compound & symmetry & theory & result \\
\hline
Ca$_{3}$InO$_{2}$ & P6$_{3}$/mmc & r²SCAN & hyperbolic window width ΔE 0.62 eV; C*$_{ab}$ 22; CIELAB L* 75; CIELAB a* -5; b* 21; minimum principal-axis plasma energy ħω_p,min 0.15 eV \\
Li$_{2}$BaCd$_{4}$ & I4/mmm & r²SCAN & hyperbolic window width ΔE 0.00 eV; C*$_{ab}$ 5; CIELAB L* 83; CIELAB a* -2; b* -5; minimum principal-axis plasma energy ħω_p,min 3.80 eV \\
Li$_{4}$ScZn$_{12}$Al$_{12}$ & I$\bar{4}$3m & r²SCAN & hyperbolic window width ΔE 0.00 eV; C*$_{ab}$ 1; CIELAB L* 89; CIELAB a* -1; b* 0.0; minimum principal-axis plasma energy ħω_p,min 3.86 eV \\
Cu$_{7}$Ge$_{2}$ & P$\bar{6}$2m & r²SCAN & hyperbolic window width ΔE 0.00 eV; C*$_{ab}$ 3; CIELAB L* 85; CIELAB a* -1; b* 3; minimum principal-axis plasma energy ħω_p,min 6.12 eV \\
Cu$_{3}$In$_{7}$ & Im$\bar{3}$m & r²SCAN & hyperbolic window width ΔE 0.00 eV; C*$_{ab}$ 1; CIELAB L* 92; CIELAB a* -1; b* -1; minimum principal-axis plasma energy ħω_p,min 5.53 eV \\
CaAlSi$_{4}$ & R$\bar{3}$m & r²SCAN & hyperbolic window width ΔE 0.00 eV; C*$_{ab}$ 6; CIELAB L* 72; CIELAB a* 1; b* -6; total solar absorptance of a smooth, flat surface 58 % \\
Zr$_{3}$S$_{4}$ & Cmmm & r²SCAN & hyperbolic window width ΔE 0.00 eV; C*$_{ab}$ 46; CIELAB L* 79; CIELAB a* -1; b* 46; minimum principal-axis plasma energy ħω_p,min 4.58 eV \\
Pt2Al3Ge & Pnma & r²SCAN & hyperbolic window width ΔE 0.00 eV; C*$_{ab}$ 31; CIELAB L* 84; CIELAB a* 3; b* 31; minimum principal-axis plasma energy ħω_p,min 5.55 eV \\
Zr3GeO & Cmcm & r²SCAN & hyperbolic window width ΔE 0.00 eV; C*$_{ab}$ 7; CIELAB L* 77; CIELAB a* -4; b* 6; minimum principal-axis plasma energy ħω_p,min 2.03 eV \\
copper diselenide & Pnnm & r²SCAN & hyperbolic window width ΔE 0.00 eV; C*$_{ab}$ 6; CIELAB L* 69; CIELAB a* -3; b* -5; minimum principal-axis plasma energy ħω_p,min 4.30 eV \\
Sc2PdAu3 & P4mm & r²SCAN & hyperbolic window width ΔE 0.00 eV; C*$_{ab}$ 7; CIELAB L* 72; CIELAB a* -7; b* -1; minimum principal-axis plasma energy ħω_p,min 4.33 eV \\
SrMg$_{2}$Cd$_{3}$ & P6/mmm & r²SCAN & hyperbolic window width ΔE 0.00 eV; C*$_{ab}$ 3; CIELAB L* 86; CIELAB a* 0.00; b* 3; minimum principal-axis plasma energy ħω_p,min 5.56 eV \\
CsAu$_{3}$ & R$\bar{3}$m & r²SCAN & hyperbolic window width ΔE 1.25 eV; C*$_{ab}$ 4; CIELAB L* 74; CIELAB a* 3; b* 3; minimum principal-axis plasma energy ħω_p,min 2.14 eV \\
Cu$_{3}$Al$_{2}$ & P$\bar{3}$m1 & r²SCAN & hyperbolic window width ΔE 0.00 eV; C*$_{ab}$ 23; CIELAB L* 84; CIELAB a* 4; b* 23; minimum principal-axis plasma energy ħω_p,min 6.02 eV \\